At the HISS level, substitutional P on the O site (P(O)) in monoclinic HfO2 [P21/c, monoclinic] (at the O site with 3 Hf neighbors (average distance 2.08 Å), spin moment 0 μB in the +5 charge state and 1 μB in the +4 charge state, with the +4 charge state in a metastable structure) (remark: it has rearranged away from the named sites; one charge is never the lowest (negative U); an unsure charge correction; such barriers missed their lab check, and real ones can be far lower) shows a classical capture barrier from the configuration-coordinate curves (electron capture at charge +5) of 0.96 eV and a Marcus capture barrier (electron capture at charge +5) of 0.05 eV.